{"compound": "PdBr₂", "space_group": "#15", "system": "conduction electrons", "method": "r²SCAN with spin–orbit coupling", "remark": "The undoped crystal's own electrons and holes change the coefficient by 10 μV/K or more up to 10¹⁹ per cm³ at 900 K, and the second set's often at heavier doping and lower temperature too. Those values hang on the gap, and on giving electrons and holes the same relaxation time. r2SCAN usually makes a gap too narrow. HSE06 gives these bands a gap of 1.84 eV", "Seebeck coefficient at 300 K (doping 1e+18 per cm³) [μV/K]": -539, "Seebeck coefficient at 300 K (doping 1e+19 per cm³) [μV/K]": -342, "Seebeck coefficient at 300 K (doping 1e+20 per cm³) [μV/K]": -163, "Seebeck coefficient at 300 K (doping 1e+21 per cm³) [μV/K]": -58}
{"compound": "MoSb₂O₆", "space_group": "#2", "system": "valence-band holes", "method": "HSE06 with spin–orbit coupling", "Seebeck coefficient at 300 K (doping 1e+18 per cm³) [μV/K]": 625, "Seebeck coefficient at 300 K (doping 1e+19 per cm³) [μV/K]": 427, "Seebeck coefficient at 300 K (doping 1e+20 per cm³) [μV/K]": 233, "Seebeck coefficient at 300 K (doping 1e+21 per cm³) [μV/K]": 63}
{"compound": "ε-MoO₃", "system": "valence-band holes", "method": "r²SCAN with spin–orbit coupling", "Seebeck coefficient at 300 K (doping 1e+18 per cm³) [μV/K]": 684, "Seebeck coefficient at 300 K (doping 1e+19 per cm³) [μV/K]": 485, "Seebeck coefficient at 300 K (doping 1e+20 per cm³) [μV/K]": 287, "Seebeck coefficient at 300 K (doping 1e+21 per cm³) [μV/K]": 97}
{"compound": "LaYCu₂O₂Se₂", "space_group": "#99", "system": "valence-band holes", "method": "r²SCAN with spin–orbit coupling", "Seebeck coefficient at 300 K (doping 1e+18 per cm³) [μV/K]": 522, "Seebeck coefficient at 300 K (doping 1e+19 per cm³) [μV/K]": 329, "Seebeck coefficient at 300 K (doping 1e+20 per cm³) [μV/K]": 170, "Seebeck coefficient at 300 K (doping 1e+21 per cm³) [μV/K]": 65}
{"compound": "Sn(SeO₃)₂", "space_group": "#14", "system": "valence-band holes", "method": "HSE06 with spin–orbit coupling", "Seebeck coefficient at 300 K (doping 1e+18 per cm³) [μV/K]": 644, "Seebeck coefficient at 300 K (doping 1e+19 per cm³) [μV/K]": 446, "Seebeck coefficient at 300 K (doping 1e+20 per cm³) [μV/K]": 250, "Seebeck coefficient at 300 K (doping 1e+21 per cm³) [μV/K]": 77}
{"compound": "PbZrO3", "space_group": "P4mm", "system": "holes", "method": "HSE06 with spin–orbit coupling", "Seebeck coefficient at 300 K (doping 1e+18 per cm³) [μV/K]": 499, "Seebeck coefficient at 300 K (doping 1e+19 per cm³) [μV/K]": 302, "Seebeck coefficient at 300 K (doping 1e+20 per cm³) [μV/K]": 125, "Seebeck coefficient at 300 K (doping 1e+21 per cm³) [μV/K]": 33}
{"compound": "K₆Si₂O₇", "space_group": "#14", "system": "conduction electrons", "method": "r²SCAN with spin–orbit coupling", "Seebeck coefficient at 300 K (doping 1e+18 per cm³) [μV/K]": -402, "Seebeck coefficient at 300 K (doping 1e+19 per cm³) [μV/K]": -211, "Seebeck coefficient at 300 K (doping 1e+20 per cm³) [μV/K]": -67}
{"compound": "K₂PtTe₂", "space_group": "#71", "system": "valence-band holes", "method": "r²SCAN with spin–orbit coupling", "remark": "The undoped crystal's own electrons and holes change the coefficient by 10 μV/K or more up to 10¹⁹ per cm³ at 900 K, and the second set's often at heavier doping and lower temperature too. Those values, of which some even have their sign reversed, hang on the gap, and on giving electrons and holes the same relaxation time. r2SCAN usually makes a gap too narrow. HSE06 gives these bands a gap of 1.39 eV", "Seebeck coefficient at 300 K (doping 1e+18 per cm³) [μV/K]": 659, "Seebeck coefficient at 300 K (doping 1e+19 per cm³) [μV/K]": 462, "Seebeck coefficient at 300 K (doping 1e+20 per cm³) [μV/K]": 280, "Seebeck coefficient at 300 K (doping 1e+21 per cm³) [μV/K]": 142}